Within PET-OMat-S (machine-learned potential), the point defect $\mathrm{Mn_{Ni}}$ in BaNi$_{2}$Cu$_{3}$ (#63) (on 1 of 8 sublattice sites) is found to have an energy of substitution of 0.3 eV.